We ran r2SCAN on Rh2Ac (Fd-3m, no. 227) and found that its density is 12.09 g/cm3, its decomposition energy ΔEd (compound minus competing phases) is -39 meV per atom, its E_coh is 5.39 eV atom⁻¹ and its total density of states (TDOS) at EF is 0.45 per eV per atom. We ran HSE06 on chalcopyrite copper aluminum ditelluride and found that its calculated Eg (direct) is 2.26 eV. Measurements on CuAlTe2 (I-42d) find a band gap of 2.06 eV. We ran r2SCAN on a (210) slab of FeSi-type osmium monosilicide and found that its work function φ is 4.91 eV. When a (001) slab of Ir2SrSi2 (I4/mmm, no. 139) is calculated with PBE, the E_surf is 1.05 J m⁻².